Simulation summary

Calculations on RbVOF4 [P21/c] with r²SCAN yield a formation energy per atom of -3.07 eV per atom.
Calculations on NaMnScF<sub>6</sub> [P4<sub>2</sub>nm, No. 102] with r²SCAN+U yield a formation energy per atom of -3.57 eV per atom.
With r²SCAN, we obtain for Sr<sub>2</sub>Ag<sub>4</sub>InGa<sub>3</sub> [P-4m2, No. 115] a formation energy per atom of -0.32 eV per atom.
With r²SCAN+rVV10, we obtain for TlPbSCl [P3m1, No. 156] a formation energy per atom of -0.88 eV per atom.
With r²SCAN, we obtain for Co<sub>3</sub>Ni [Imm2, No. 44] a formation energy per atom of 0.01 eV per atom.
Calculations on Sr<sub>2</sub>CaPd<sub>4</sub>Ga<sub>3</sub> [P-4m2, No. 115] with r²SCAN yield a formation energy per atom of -0.72 eV per atom.
Calculations on Ba<sub>2</sub>Ag<sub>6</sub>Ga<sub>3</sub> [P-62m, No. 189] with r²SCAN yield a formation energy per atom of -0.20 eV per atom.
With r²SCAN, we obtain for Zr3CoNiRhAl3 [P-6] a formation energy per atom of -0.71 eV per atom.
Calculations on rubidium sodium uranium chloride (RbNa2UCl6) [R3] with r²SCAN+U yield a formation energy per atom of -2.18 eV per atom.
Calculations on Ba<sub>3</sub>LaIn<sub>4</sub> [P4/mmm, No. 123] with r²SCAN yield a formation energy per atom of -0.55 eV per atom.
With r²SCAN+U+rVV10, we obtain for Cs<sub>2</sub>CuZnCl<sub>6</sub> [I4/mmm, No. 139] a formation energy per atom of -1.58 eV per atom.
Calculations on Zr<sub>2</sub>Ni<sub>3</sub>As<sub>3</sub> [Pnma, No. 62] with r²SCAN yield a formation energy per atom of -0.86 eV per atom.
With r²SCAN, we obtain for Mg<sub>2</sub>RuAl [P4mm, No. 99] a formation energy per atom of -0.27 eV per atom.
With r²SCAN, we obtain for V<sub>12</sub>WSi<sub>3</sub> [Pmmm, No. 47] a formation energy per atom of -0.38 eV per atom.
With r²SCAN+U, we obtain for Ba<sub>2</sub>YCu<sub>2</sub>CoO<sub>7</sub> [Pmmm, No. 47] a formation energy per atom of -2.19 eV per atom.
With r²SCAN, we obtain for NiRuCuGe [F-43m, No. 216] a formation energy per atom of -0.10 eV per atom.